Computed values

formula, space group, functional, result
I₈K₃Na₃Sn, "R-3m, no. 166", r²SCAN+rVV10, abs(C_Q) for Na 0.171 MHz; Na NQR frequency ν_NQR (highest line) 0.086 MHz; principal EFG component V_zz at the Sn site 0.46 ×10²¹ V/m²; tin electric field gradient (EFG) asymmetry parameter 0.00
CuPuRbS₃, "Cmcm, no. 63", r²SCAN+rVV10, abs(C_Q) for Cu 3.15 MHz; Cu NQR frequency ν_NQR (highest line) 1.66 MHz